r2SCAN+U predicts that rutile HfO2 has a density of 9.27 g/cm³. As measured, HfO2 (tetragonal, P42/nmc) has a density of 10 g/cm³.